According to DFT-PBE, Fe4GeSi3 in R3 (+2% biaxial strain in the (0001) plane) has an atomic volume of 11.8 Å³/atom.
At the PET-MAD-S 1.6 (machine-learned potential) level, trigonal Sn₃S₂Se in P3̄m1 (-0.5% uniaxial strain along [11-20]) shows an atomic volume of 25.6 Å³/atom.